Calculated properties

PBE predicts that MgSnGeO5 (space group Amm2) has a calculated largest eigenvalue gap in the neighborhood of the Fermi level of 1.746 eV and a calculated occupied-unoccupied gap of 1.746 eV.

PBE predicts that the (100) surface of CoNiCu (space group C2/m) (12.2 Å film) has a net spin moment of 0.72 Bohr magnetons per atom.

PBE gives CrPI (space group R3m) an average DOS within approximately ±0.2 eV of the Fermi level of 0.605 states/eV per atom, a mean carrier speed at the Fermi energy of 2.426 10⁵ m/s, a near-EF spin polarization of 96.11 % and a largest single-site spin moment (m_max) of 2.185 μ_B.

r²SCAN predicts that O_i (q = 0) in Zr2CO (space group P4/mmm) (simulation box of 32 atoms) has an average DOS within approximately ±0.4 eV of the Fermi level of 0.303 states/eV per atom.

MACE-MPA-0 (machine-learned potential) gives V_Zn (q = 0) in ordered Mg0.5Zn0.5O (space group P-4m2) (32-atom supercell, referenced to the pure elements) a defect formation energy of 4.36 eV.

HSE06+D3(BJ) gives the B1 AlN (001) surface (film thickness 4.0 Å) a calculated VBM–CBM gap of 4.07 eV. Experiment gives bulk AlN (P63mc) a band gap of 6.0 eV (direct).

PBEsol predicts that the ZrGe (001) surface (space group Fm-3m) (film thickness 10.8 Å) has an average DOS within approximately ±0.2 eV of the Fermi level of 0.229 states/eV per atom.

LDA gives V_Se (q = 0) (site 1 of 3) in ordered GaSe0.75S0.25 (space group P3m1) (32-atom supercell, referenced to the pure elements) (remark: doubtful: it includes the strain energy of another functional's geometry) a defect formation energy of 2.88 eV.

PBE predicts that Zn3CdS2Se2 (space group Pm) has a theoretical density of 4.724 g/cm^3, an avg. NN distance rNN of 2.433 Å, an a-axis length of 6.997 Å, a b-axis length of 4.022 Å, a c of 7.029 Å and a β (conventional cell) of 109.5 °.

PBEsol predicts that the L12 Pd3Fe (111) surface (space group Pm-3m) (film thickness 8.8 Å) has a net spin moment of 1.05 Bohr magnetons per atom.

PBE gives the Fe2CoNi (110) surface (space group P4/mmm) (film thickness 6.2 Å) a specific surface energy of 1.95 J/m^2.

PBE gives Ta_Nb (q = 0) in TaNbO5 (space group P2_1/m) (28-atom supercell, referenced to the pure elements) a defect formation energy of -0.56 eV.

PET-OMat-S (machine-learned potential) gives ordered NiS0.5Se0.5 (space group P-6m2) a cell volume per atom of 14.4 Å³/atom.

WC predicts that the antifluorite Li2S (110) surface (space group Fm-3m) (film thickness 10.1 Å) (remark: doubtful: it includes the strain energy of another functional's geometry) has a specific surface energy of 0.62 J/m^2.

HSE06 predicts that a (110)-oriented film of K2SiF6 (approx. thickness 12 Å, Br instead of the outermost F) has an ionisation energy of 4.83 eV.

PBE predicts that Li2NbBiO6 (space group R-3) has an effective mass of electrons of 0.75 m_0.

LDA gives Ga7AsSb6 (space group R3m) (remark: doubtful: it includes the strain energy of another functional's geometry) a ΔEf of -0.16 eV/atom.

PBE+D3(BJ) gives Sb4SeS3I4 (space group Pm) an effective mass of electrons of 0.42 m_0.

PBE predicts that the Li3ZnSn (11-20) surface (space group R3m) (film thickness 6.8 Å) (remark: doubtful) has an average DOS within approximately ±0.2 eV of the Fermi level of 0.260 states/eV per atom.

PET-OMAD-S (machine-learned potential) predicts that the TiW3 (100) surface (space group C2/m) (film thickness 4.5 Å) has a specific surface energy of 3.08 J/m^2.

PBE+D3(BJ) predicts that a two-dimensional structure of Bi3Sb3Se5S4 has an effective mass of electrons of 0.14 m_0.

r²SCAN predicts that the (10-10) surface of HfNbAlC (space group P-3m1) (11.1 Å film) has an average DOS within approximately ±0.2 eV of the Fermi level of 0.533 states/eV per atom.

LDA gives the InGaAlAs3 (11-20) surface (space group P3m1) (film thickness 6.3 Å) (remark: doubtful: it includes the strain energy of another functional's geometry) a specific surface energy of 0.80 J/m^2.

PBE+D3(BJ) gives a two-dimensional structure of ZnBi2Se4 (space group R-3m) (2 ML) a calculated direct band gap of 0.578 eV.